Simulation summary

According to PBEsol, a single Al adatom on Mo(110) under 3% of biaxial compression (remark: not checked against measurements) has an Ea for hopping along the fast-diffusion direction of 0.458 eV. At the PBEsol level, a single Mg adatom on Cu(111) (remark: the same calculation in r2SCAN+rVV10 missed its lab check on barriers) shows an Ea for hopping along the fast-diffusion direction of 0.023 eV. At the PBEsol level, a single P adatom on Ru(0001) (remark: the same calculation in r2SCAN+rVV10 missed its lab check on barriers) shows an Ea for hopping along the fast-diffusion direction of 0.464 eV.